Task: estimate the r2SCAN result for the H interstitial in tetragonal Pt5Y10Sb [No. 125].
Answer: binding energy of one added H atom 1.19 eV, volume that one added H atom takes up 2.0 Å³ and change of the cell's net moment with one H atom added -0.85 μB